amorphous oxide of In and Zn in the atomic ratio 5:1, In atom (bonded to 6 O at 2.05 to 2.34 Å), defect-free, quenched sample 5 / r²SCAN (remark: such values missed their lab check, which had only other elements; a learned potential made the glass) / ¹¹⁵In NMR quadrupolar coupling parameter C_Q 270 MHz / asymmetry parameter η of the electric field gradient tensor 0.81